Calculated properties

[LDA (VWN)] ordered ZrSe₁.₅S₀.₅, sheet: average electron effective mass = 0.34 m₀
[DFT-PBE] InGaAlP₃ [Cm, No. 8]: average electron effective mass = 0.12 m₀
[RPBE] In₄Ga₂P₅As [Pm, No. 6]: average electron effective mass = 0.05 m₀
[DFT-r2SCAN] CaAl₂HfO₆ [R32, No. 155]: average electron effective mass = 0.80 m₀
[GLLB-SC] SnSi4Ge5 [I-4], +1% uniaxial strain along [001], other dimensions held: average electron effective mass = 0.27 m₀
[PW91] cubic zirconium oxysulfide, ε_biax = +0.75% in the (001) plane: average electron effective mass = 0.95 m₀
[GLLB-SC] ordered In₀.₅Ga₀.₅AlSe₃ [Cm, No. 8], ε_biax = +1.2% in the (001) plane: average electron effective mass = 0.31 m₀
[r²SCAN+rVV10] SnSi₅ [P2₁/m, No. 11], +2% biaxial strain in (001), no Poisson relaxation: average electron effective mass = 0.33 m₀
[DFT (LDA)] MgSnO₂ [P4mm, No. 99]: average electron effective mass = 0.51 m₀
[WC] lanthanum aluminate (LaAlO₃) [R3̄, No. 148]: average electron effective mass = 2.17 m₀
[DFT-PBEsol] ordered Na₀.₅Li₀.₅NbO₃ [R3, No. 146], +2% biaxial strain in (112̄0), no Poisson relaxation: average electron effective mass = 1.05 m₀
[GFN1-xTB (tight binding)] GeSi₂N₄ [Pm, No. 6]: average electron effective mass = 0.88 m₀
[DFT-PBEsol] ordered Ba₀.₅Sr₀.₅ZrO₃ [Amm2, No. 38]: average electron effective mass = 0.51 m₀
[rev-vdW-DF2] MgGeO₂ [C2/m, No. 12], external pressure of 10 GPa (remark: doubtful: the k-points may have missed a band edge, or a crossing of bands): average electron effective mass = 0.53 m₀
[DFT-PBE] In₂Al₅PAs₆ [Cm, No. 8]: average electron effective mass = 0.08 m₀
[GLLB-SC] beta-Cu2HgI4 [I-42m]: average electron effective mass = 0.27 m₀